- InGaZnO<sub>4</sub> in the amorphous state, In atom (bonded to 6 O at 2.13 to 2.21 Å), defect-free, quenched sample 6: LAK on r2SCAN geometries (remark: such values missed their lab check, which had only other elements; a learned potential made the glass) ¹¹⁵In quadrupolar coupling constant C_Q 88 MHz